- La2ZnSb4 [P-4m2, No. 115]: DFT (PBEsol) formation enthalpy -0.82 eV/atom
- LiMnFeSiN4 [I-4, No. 82], double counting: fixed, bands: r2scan, kelvin: 600: r²SCAN+DMFT at 600 K with a fixed double counting change in resistivity ρ on lowering the assumed scattering rate from Γ to Γ/10 7 %, paramagnetic DMFT electronic thermal conductivity at 600 K 5.6 W m-1 K-1